zinc-blende GaSb (F-43m) by HSE06 => V/N 28.9 Å3/atom